{"formula": "Sr2CdSiF2", "sg": "P63/mmc, No. 194", "xc": "r2SCAN meta-GGA", "bulk modulus B0 [GPa]": 54}
{"formula": "Ca4PtSn3", "sg": "P4/mmm, No. 123", "xc": "GGA-PBEsol", "bulk modulus B0 [GPa]": 49}
{"formula": "Ta2Ge", "sg": "I4/mcm, No. 140", "xc": "r2SCAN meta-GGA", "bulk modulus B0 [GPa]": 215}
{"formula": "BeZn2P2", "sg": "I-42d, No. 122", "xc": "r2SCAN meta-GGA", "bulk modulus B0 [GPa]": 85}